Computed values

Within DFT-r2SCAN, a dilute V impurity in Ga1 N2 Ti3 in P6_3/mmc, #194 is found to have a heat of solution of V of -0.42 eV, a heat of solution of V at saturation of 0.05 eV and a change of volume by one atom of V of -2.4 Å³. A dilute V impurity in Ru7 Ta1 in P-6m2, #187 was studied in DFT-r2SCAN, where its heat of solution of V equals -0.83 eV, its heat of solution of V at saturation equals 0.10 eV and its change of volume by one atom of V equals -4.5 Å³.